First-principles data

Calculations on a surface Al atom (bonded to 5 O, and to O of the adsorbate; 0.9 Å below the adsorbate-free surface's top heavy atom) beside the adsorbed product of the step OH* + MeSO3H → O3SMe* + H2O on hydroxylated α-Al2O3(0001) slab carrying 15.3 bridging OH groups per square nanometer of surface (coverage = 0.73/nm2) with PBEsol ΔSCF on r2SCAN+rVV10 geometries (remark: its lab check passed, but had no case like this; the product may have lower forms) yield a core-level Al 2p3/2 binding-energy shift (relative to the substrate's own line) of 0.30 eV.

With RPBE on rescaled r2SCAN geometries, we obtain for the C-N pair (interstitial C and interstitial N) in Ir (Fm-3m) (108-site supercell, 2.16 Å apart, sharing 3 host neighbours, C beside 6 Ir, N beside 4 Ir) (remark: not checked against measurements; may not be converged with the cell's size) a binding energy (positive if they attract) of -1.249 eV.

With HSE06 on r2SCAN geometries, we obtain for a missing gallium atom at the arsenic-terminated core of the 90° Shockley partial in GaAs (F-43m, #216) (Burgers vector 1/6⟨112⟩, line along ⟨110⟩, glide plane (111), core structure: glide set, with the double-period reconstruction, one defect per 16.0 Å of line) (remark: the same calculation in r2SCAN missed its lab check in Si; includes the potential of a charged line, which depends on the cell) a binding energy to the dislocation (positive if they attract, Fermi level 0.25 eV above the valence band) of 1.51 eV and a binding energy to the dislocation (positive if they attract, Fermi level 1.11 eV above the valence band) of 1.99 eV.

With r2SCAN, we obtain for Cu impurity at the (11-21) symmetric tilt boundary with [1-100] tilt axis in hexagonal close-packed Ru (solute on the Ru site 1.9 Å away from the interface plane, boundary area of 0.84 nm² per solute atom) (remark: this method missed its lab check) a segregation energy from a substitutional site in bulk Ru (negative if bound) of -0.32 eV.